Calculations on the gas-phase dissociative ionization e⁻ + Si(NH2)(OMe) → Si(NH2) + OCH3⁺ (rearranged) + 2 e⁻ with CCSD(T)//ωB97X-D3(BJ) (remark: not checked against measurements) yield a thermochemical threshold at 0 K of 11.79 eV.
With CCSD(T)//ωB97X-D3(BJ), we obtain for the gas-phase dissociative electron attachment e⁻ + V(OMe) → V⁻ + OCH3 (remark: not checked against measurements) a thermochemical threshold at 0 K of 3.50 eV.